First-principles data

GaN4ScY2 [I4/mmm] / SevenNet-l3i5 (machine-learned potential) / C44: 102.3 GPa
CIn2Mn6N [P4/mmm] / PET-OMat-S (machine-learned potential) / C44: 43.38 GPa
MnNi6Pt [P4/mmm] / MACE-MPA-0 (machine-learned potential) / C44: 122.9 GPa / Poisson's ratio (Voigt–Reuss–Hill average): 0.297 / v_L (polycrystal): 5.490 km/s / transverse elastic wave velocity in the polycrystal: 2.951 km/s / Debye characteristic temperature from elastic data: 430.7 K
C3HfTi2 [I4/mmm] / MACE-MPA-0 (machine-learned potential) / C44: 171.2 GPa / Poisson's ratio (Voigt–Reuss–Hill average): 0.189 / v_L (polycrystal): 8.053 km/s / transverse elastic wave velocity in the polycrystal: 4.989 km/s / Debye characteristic temperature from elastic data: 733.7 K
AlGaInN3 [P3m1] / PET-MAD-S 1.6+D3(BJ) (machine-learned potential) / C44: 71.28 GPa / Poisson's ratio (Voigt–Reuss–Hill average): 0.289 / Vickers hardness (empirical model): 13.35 GPa / v_L (polycrystal): 7.216 km/s / transverse elastic wave velocity in the polycrystal: 3.933 km/s / Debye characteristic temperature from elastic data: 566.1 K
NaHgP [P63mc] / PET-OMAD-S (machine-learned potential) / C44: 5.98 GPa / Poisson's ratio (Voigt–Reuss–Hill average): 0.283
InLiO2 [R-3m] / MACE-MPA-0 (machine-learned potential) / C44: 29.48 GPa / Poisson's ratio (Voigt–Reuss–Hill average): 0.302 / v_L (polycrystal): 5.172 km/s / transverse elastic wave velocity in the polycrystal: 2.752 km/s / Debye characteristic temperature from elastic data: 407.9 K
C2SiTa [R3m] / PET-OMat-S (machine-learned potential) / C44: 53.06 GPa / Poisson's ratio (Voigt–Reuss–Hill average): 0.302 / v_L (polycrystal): 6.308 km/s / transverse elastic wave velocity in the polycrystal: 3.357 km/s / Debye characteristic temperature from elastic data: 482.4 K